DFT results

We ran r2SCAN+SOC on neutral Mo_i in Mo3Se3I [R-3] (28-atom cell) (remark: doubtful: the average over energy may be far from the value at the Fermi level itself, and can even change the other way) and found that its electronic density of states near the Fermi level (within about 0.4 eV) is 0.320 states/eV per atom.

When the (110) surface of Cu2SnSSe2 [Cmc21] (5.9 Å film) is calculated with HISS, the valence band maximum below the vacuum level is 6.03 eV.

We ran TPSS on Au_Mn in H2MnP2O7 [C2/c] (1 in 4) and found that its total spin magnetic moment of the cell is 14 μ_B and its largest single-site spin moment (m_max) is 4.456 μ_B.

We ran r2SCAN+SOC on the (100) AuTlS2 surface [P4/mbm] (7.4 Å film) and found that its electron affinity (EA) is 4.87 eV.

We ran r²SCAN on P_C in HfRu3C [Pm-3m] (1 in 8) and found that its electronic density of states near the Fermi level (within about 0.4 eV) is 0.321 states/eV per atom.

We ran MEAM (force field) on the (10-10) Co2Pd surface [P-62m] (7.8 Å film) and found that its surface energy γ is 2.08 J/m2.

We ran r²SCAN on Cd2HgSTe2 [I-4m2] and found that its G_VRH is 14.63 GPa, its E_VRH is 39.68 GPa, its second-order elastic constant C11 is 72.11 GPa, its second-order elastic constant C12 is 28.37 GPa, its second-order elastic constant C13 is 40.10 GPa and its second-order elastic constant C33 is 54.19 GPa.

When S_I in a sheet of SrHI (1 in 8) is calculated with HSE (remark: doubtful: two programs disagree under PBEsol), the largest single-site spin moment (m_max) is 0.730 μ_B.